Calculated properties

PBEsol gives the (100) surface of VW (Cmmm, #65) (13.8 Å film) a work function φ of 3.9 eV.
HSE06 predicts that the (010) surface of TiGa2F8 (C2/m, #12) (6.9 Å film) has an average nearest-neighbour interatomic distance of 1.838 Å, an extent of the slab's atomic coordinates along the surface normal of 6.052 Å and a shortest interatomic contact of 1.735 Å.
PBEsol predicts that a neutral hydrogen interstitial in Mn6CN2 (P-31m, #162) (27-atom cell, from the pure elements) has an E_form of 0.1 eV.
BLYP gives the (100) surface of Sc2In2GaN5 (C2/m) (13.8 Å film) (remark: doubtful: it includes the strain energy of another functional's geometry) a surface energy γ of 1.9 J/m^2.
r2SCAN+SOC gives a neutral Ta-on-Mo antisite in Ta7Mo (P2/m) (32-atom cell) a DOS within ~0.4 eV of E_F of 1.196 states/eV per atom.
TM predicts that MgCdCu3Si (P63mc, #186) (remark: doubtful: it includes the strain energy of another functional's geometry) has an energy relative to the composition-weighted average of Mg2Cu3Si and Cd2Cu3Si in their P63/mmc forms of -11.29 meV per atom.
r2SCAN+rVV10 predicts that MgTiAuAg (F-43m, #216) has a DOS within ~0.2 eV of E_F of 0.562 states/eV per atom and an average electron speed at the Fermi level of 3.873 10⁵ m/s.
rev-vdW-DF2 gives a neutral bromine interstitial in NiTcBr6 (P-31m, #162) (24-atom cell) (remark: doubtful: the run may have ended in a false, metastable or unconverged electronic or spin state) a calculated E_gap (HOMO-LUMO) of 0.037 eV.